At the r2SCAN + defect scattering theory level, the Nb$_{Al}$ defect in Cu-Al compound CuAl$_2$ [#140] (remark: not checked against measurements) shows a residual resistivity in the dilute limit (averaged over directions) of 16.3 μΩ cm per at.%, a residual resistivity in the dilute limit (along a) of 17.3 μΩ cm per at.% and a residual resistivity in the dilute limit (along c) of 14.2 μΩ cm per at.%.
According to LAK + defect scattering theory, the v$_{Pt}$ defect in Pt-Al compound Pt$_2$Al$_3$ [#164] (remark: not checked against measurements; spin-orbit coupling would change it) has a residual resistivity in the dilute limit (averaged over directions) of 14.4 μΩ cm per at.%.
According to LAK + defect scattering theory, O substituting for Ru in an off-center position in Ru [#194] (remark: another form has nearly the same energy) has a residual resistivity in the dilute limit (averaged over directions) of 7.87 μΩ cm per at.%.
According to LAK + defect scattering theory, Cl substituting for Mo in an off-center position in Mo$_5$Si$_3$ (molybdenum silicide) [#140] (the 16k Mo site) (remark: not checked against measurements) has a residual resistivity in the dilute limit (averaged over directions) of 48.2 μΩ cm per at.%.
At the LAK + defect scattering theory level, the Ni$_{i}$ defect in NiSi (nickel silicide) [#62] (remark: not checked against measurements) shows a residual resistivity in the dilute limit (averaged over directions) of 3.96 μΩ cm per at.%.
According to PBEsol + defect scattering theory, off-center Cl on Zr's site in ZrSi2 [Cmcm] (remark: not checked against measurements; may not be converged with the cell's size) has a residual resistivity in the dilute limit (averaged over directions) of 85.9 μΩ cm per at.%.
At the r2SCAN + defect scattering theory level, the v$_{Al}$ defect in Al-Ta compound Al$_3$Ta [#139] (4d Wyckoff site of Al, TiAl3 structure type, Pearson symbol tI8) (remark: not checked against measurements; only the initial slope, as a whole at.% may add far less; may not be converged with the cell's size; spin-orbit coupling would change it) shows a residual resistivity in the dilute limit (averaged over directions) of 67.8 μΩ cm per at.%, a residual resistivity in the dilute limit (along a) of 34.0 μΩ cm per at.% and a residual resistivity in the dilute limit (along c) of 135 μΩ cm per at.%.
At the PBEsol + defect scattering theory level, Ag on Rh's site in Rh [Fm-3m] shows a residual resistivity in the dilute limit of 2.17 μΩ cm per at.%.
According to r2SCAN + defect scattering theory, the Cu$_{Si}$ defect in Ni$_2$Si (nickel silicide) [#62] (remark: not checked against measurements) has a residual resistivity in the dilute limit (averaged over directions) of 10.8 μΩ cm per at.%, a residual resistivity in the dilute limit (along a) of 10.2 μΩ cm per at.%, a residual resistivity in the dilute limit (along b) of 10.1 μΩ cm per at.% and a residual resistivity in the dilute limit (along c) of 12.0 μΩ cm per at.%.
At the LAK + defect scattering theory level, Cl substituting for Ti in an off-center position in Al-Ti compound Al$_2$Ti [#65] (a < b setting) (remark: not checked against measurements) shows a residual resistivity in the dilute limit (averaged over directions) of 56.8 μΩ cm per at.%.
According to LAK + defect scattering theory, the Al$_{i}$ defect in Zr-Al compound Zr$_3$Al [#221] (remark: not checked against measurements; a host atom left its site as it relaxed; another form has nearly the same energy) has a residual resistivity in the dilute limit of 51.5 μΩ cm per at.%.
At the r2SCAN + defect scattering theory level, the Ti$_{Si}$ defect in CoSi$_2$ (cobalt silicide) [#225] (remark: not checked against measurements) shows a residual resistivity in the dilute limit of 9.16 μΩ cm per at.%.